{"compound": "ScOs2", "space_group": "Fd-3m, No. 227", "lab value": "ScOs2 (C14, P63/mmc): band gap 0 eV (a metal, no gap)", "method": "HISS", "calculated band gap [eV]": 0.00}